DFT results

With HSEsol, we obtain for wolframite-type NiMoO4 (remark: not the ground state) a lowest zone-center optical phonon frequency (negative if imaginary) of 111.9 1/cm.